[hybrid DFT (HSE06)] ZnCu3 [C2/m, monoclinic], neutral Cu_Zn defect, supercell of 32 atoms: density of states N(E) averaged over approximately EF ± 0.4 eV = 0.207 states/eV per atom
[BEEF-vdW] SnAu2In2 [P21/m, monoclinic]: density of states N(E) averaged over approximately EF ± 0.2 eV = 0.337 states/eV per atom
[hybrid DFT (HSE06)] HgCdMg2Se4 (010) surface [Cm, monoclinic], d_slab = 8.6 Å: surface energy σ = 0.35 J/m²
[DFT (r2SCAN)] NiPd2Co2 (110) surface [I4mm, tetragonal], d_slab = 5.5 Å: electron work function = 4.69 eV
[hybrid DFT (HSE06)] ordered Sr0.8Ca0.2Te [I4/mmm, tetragonal], neutral V_Te defect (next to 6 Sr), 30-atom supercell, referenced to the pure elements (remark: doubtful: it includes the strain energy of another functional's geometry): formation energy = 4.43 eV
[DFT-LDA] Ag8Pd3 (001) surface [C2/m, monoclinic], d_slab = 9.8 Å: density of states N(E) averaged over approximately EF ± 0.2 eV = 0.309 states/eV per atom
[SevenNet-0 (machine-learned potential)] CuPt4Nb5 [P4/mmm, tetragonal] (remark: doubtful: it relaxed to a cell whose proportions differ from the given one's by over 8%): elastic modulus C11 = 172.1 GPa, elastic modulus C12 = 189.7 GPa, elastic modulus C13 = 184.0 GPa, elastic modulus C33 = 290.0 GPa, elastic modulus C44 = 77.56 GPa
[DFT-LDA] NiSeS (001) surface [P213, cubic], d_slab = 5.7 Å: electron work function = 5.13 eV